Computed values

sulfur at the asymmetric Σ75 (3 4̄ 0)/(2 1̄1 10) grain boundary with 52.2° misorientation in body-centered cubic molybdenum, lowest-energy configuration found, 1.34 solute atoms/nm² / r2SCAN / shortest S–Mo interatomic distance: 2.32 Å / average atoms-in-molecules (AIM) charge of the S solutes: -1.23 e / average volume of the Voronoi polyhedra around the S solute atoms: 13.3 Å3